First-principles data

crystal & symmetry & theory & result \\
\hline
tetragonal AgFe$_2$Pd$_3$ & P4/mmm, tetragonal & DFT-r2SCAN & mean imaginary part of the interband dielectric function from 800 to 2500 nm 25 \\
hexagonal Ni$_3$Si$_2$Sr & P6$_3$/mmc, hexagonal & DFT-r2SCAN & orbital-resolved DOS at E$_F$ for Sr 4d (eV⁻¹ per Sr atom) 0.36; orbital-resolved DOS at E$_F$ for Ni 3d (eV⁻¹ per Ni atom) 0.49; orbital-resolved DOS at E$_F$ for Si 3p (eV⁻¹ per Si atom) 0.31 \\
orthorhombic CeGa & Cmcm, orthorhombic & DFT-r2SCAN & imaginary part of the interband dielectric function at 0.5 eV 30; imaginary part of the interband dielectric function at 0.75 eV 28; imaginary part of the interband dielectric function at 1 eV 32; imaginary part of the interband dielectric function at 1.25 eV 28; imaginary part of the interband dielectric function at 1.5 eV 24; imaginary part of the interband dielectric function at 2 eV 19 \\
CuScSe2 & C2/m & r2SCAN shifted to the HSE06 gap & refractive index at 589 nm for light polarized almost perpendicular to the bc plane 3.59; refractive index along the b axis at 589 nm 3.76; refractive index (589 nm, 5° from c) 3.94 \\
cubic ordered CdTe$_{0.75}$Se$_{0.25}$ & P$\bar{4}$3m, cubic & r2SCAN+rVV10 & B$_0$ 45 GPa \\
monoclinic Ca$_2$Ge$_3$Pt & Cm, monoclinic & DFT-r2SCAN & imaginary part of the interband dielectric function at 3 eV 15; imaginary part of the interband dielectric function at 5 eV 7.8 \\
monoclinic CSi$_2$Y$_4$ & C2/m, monoclinic & DFT-r2SCAN & ρλ product along the least favorable axis 74.9 ×10⁻¹⁶ Ω m²; spin polarisation of the current 62 % \\
orthorhombic BiPd$_3$Sb$_2$ & Cmcm, orthorhombic & DFT-r2SCAN & DOS(E$_F$) (with SOC) 0.45 per eV per atom \\
Cu2SeF & C2/m & DFT-r2SCAN & ratio of absorption cross-section to particle volume for a small sphere suspended in water at wavelengths of 400 to 700 nm 25 μm²/μm³; ratio of absorption cross-section to particle volume for a small sphere suspended in water at wavelengths of 700 to 1350 nm 21 μm²/μm³ \\
monoclinic CsMo$_3$O$_9$ & C2/m, monoclinic & r2SCAN+U & average net Bader charge per Cs atom 0.93 e; average net Bader charge per Mo atom 2.74 e; average net Bader charge per O atom -1.02 e \\
K2PbNpO6 & Fm-3m & DFT-r2SCAN & average electron effective mass 1.70 m_e \\
orthorhombic HgKNaS$_2$ & Cmme, orthorhombic & r2SCAN+rVV10 & V/N 26.7 Å^3/atom \\